(101̄0)-oriented SiGe surface (#186), 13.6 Å film, hydrogen-capped | HSE06@PBE | calculated band-gap energy 1.24 eV; vs observed: Si0.5Ge0.5 (alloy, amorphous): optical gap 1.43 eV (film, hydrogenated a-Si,Ge:H, about 50 at.% Ge, magnetron sputtered, Tauc plot)
(112̄0)-oriented CoAl₂ surface (#164), 6.9 Å film | LDA | calculated band-gap energy 0.00 eV
Ca₃AsBr₃ (#221) | LAK | calculated band-gap energy 2.18 eV
Ca₃P₂O₈ (#166) | r²SCAN | calculated band-gap energy 6.33 eV